1. hydroxylated m-HfO$_2$(001) at a bridging OH coverage of 7.6 nm⁻², Cl atom (bonded to Al, and to Hf of the surface) of intact adsorbed AlCl3, coverage 0.95 per nm²: PBEsol ΔSCF on r2SCAN+rVV10 geometries (remark: its lab check passed, but had no case like this; at best metastable, as a reacted form is lower) core-level Cl 2p3/2 binding energy (from the vacuum level of the adsorbate-free surface, calibrated to one measured line) 204.41 eV